First-principles data

PbTe, (010) surface slab, ≈8 Å thick, Te → Se substitution at the outermost Te sites
functional: DFT (LDA)
calculated band-gap energy: 0.5 eV

rhombohedral NiMgO2 (R-3m, No. 166), (11-20) slab, film thickness 7.4 Å
functional: DFT-PBEsol
magnetic moment: 0.4 Bohr magnetons per atom